Task: estimate the PET-OMat-S (machine-learned potential) result for TaRuN (space group P4/nmm) (remark: without LO-TO splitting).
Answer: maximum zone-center phonon frequency (no LO-TO splitting) 578 cm^-1

Q: What does MACE-MPA-0 (machine-learned potential) give for RuNbO₄ (space group I4̄m2) (remark: without LO-TO splitting)?
A: The maximum zone-center phonon frequency (no LO-TO splitting) is 485 cm^-1.

Task: estimate the SevenNet-0 (machine-learned potential) result for Ta₅C₆ (space group P6₃/mcm) (remark: without LO-TO splitting).
Answer: maximum zone-center phonon frequency (no LO-TO splitting) 647 cm^-1

Q: What does DFT (PBEsol) give for LaScAl₂O₆ (space group R32) (remark: without LO-TO splitting)?
A: The maximum zone-center phonon frequency (no LO-TO splitting) is 761 cm^-1.

Q: What does DFT (PBEsol) give for Al₃P₂As (space group P3m1) (remark: without LO-TO splitting)?
A: The maximum zone-center phonon frequency (no LO-TO splitting) is 434 cm^-1.

Task: estimate the MACE-MPA-0 (machine-learned potential) result for Zn₂SeTe (space group P2) (remark: without LO-TO splitting).
Answer: maximum zone-center phonon frequency (no LO-TO splitting) 201 cm^-1

Task: estimate the DFT (PBEsol) result for Ga₂PAs (space group P3m1) (+4.5% shear strain between [11-20] and [1-100]) (remark: without LO-TO splitting).
Answer: maximum zone-center phonon frequency (no LO-TO splitting) 350 cm^-1

Task: estimate the SevenNet-l3i5 (machine-learned potential) result for Ba2ScTaO6 (space group P4/mmm) (remark: without LO-TO splitting).
Answer: maximum zone-center phonon frequency (no LO-TO splitting) 716 cm^-1